DFT results

association complex formed by AlH(C2H5)(CH3) and Zn(C2H5)2 in the gas phase before they exchange ligands to yield AlH(C2H5)2 and Zn(C2H5)(CH3), spin-zero state; ωB97X-D3(BJ); zinc–carbon distance for the bond that the reaction forms 4.03 angstrom; Mayer bond index of the Zn-C bond that the reaction creates 0.00